Simulation summary

Compound	Symmetry	experiment	Method	ΔHf [eV atom⁻¹]
triclinic Mg₂Be₆Te₃Se₅	P1, No. 1	-	r2SCAN+rVV10	-0.84
orthorhombic CoSi	Pnma, No. 62	CoSi (FeSi type, P213): formation enthalpy -24 kcal/mol, or -0.52 eV/atom	r2SCAN	-0.43
monoclinic Fe₁₀Pt₁₇Al₃	C2, No. 5	-	r2SCAN	-0.45
orthorhombic TaNiPt₂	Pmmn, No. 59	-	r2SCAN	-0.70
orthorhombic Na₂PtO₂	Immm, No. 71	-	r2SCAN	-1.25
hexagonal WSi₂N₄	P6₃/mmc, No. 194	-	r2SCANh	-1.12
rhombohedral In₂Cr₃O₁₂	R3̄, No. 148	-	r2SCAN	-1.79
tetragonal NaSrTiTaN₄	P4/nmm, No. 129	-	r2SCAN	-1.30
orthorhombic BaHfAlP₃	Cmcm, No. 63	-	r2SCANh	-1.19
tetragonal Cu₂Cd₃Ge₄S₁₂	I4̄, No. 82	-	r2SCAN	-0.50
Sc2RuTe2	I-42d	-	r2SCAN	-0.99
orthorhombic AlF₃	Pmmn, No. 59	AlF3 (R-3c): formation enthalpy -1505 kJ/mol (298 K)	r2SCAN	-3.84